DFT results

When Mg2SiGeO6 (No. 12) is calculated with vdW-DF-cx (remark: doubtful: it includes the strain energy of another functional's geometry), the energy of mixing from MgSiO3 and MgGeO3 in the Cmcm structure is 11.65 meV/atom.